At the SCAN+rVV10 level, La2AlInO6 [R-3, rhombohedral] (remark: doubtful: the cell and its end members may not have kept one structure) shows an energy of mixing from LaAlO3 and LaInO3 in the R-3c structure of 24.77 meV/atom.